With r2SCAN+rVV10, we obtain for a ferroelectric o-phase (Pca21) Hf0.5Zr0.5O2 (001) layer between two grounded W (110) contacts (8 cation planes thick, ordered alloy, bcc W strained to fit the film, abrupt single-domain model, polarization counted from cubic fluorite, with 1/2 O removed for each outermost cation at its top interface, polarized away from the top interface) (remark: not checked against measurements) an electron barrier shift ΔΦe at the upper interface (nonstoichiometric minus stoichiometric) of -0.02 eV.